Task: estimate the r2SCAN meta-GGA result for the (10-11) surface of GaAl7O12 (space group R-3) (ending in 4 O over 4 Al).
Answer: position of filled surface states above the valence band edge 0.72 eV, depth of empty surface states below the conduction band minimum 0.89 eV and isotropic surface stress f (tensile positive) 0.6 N/m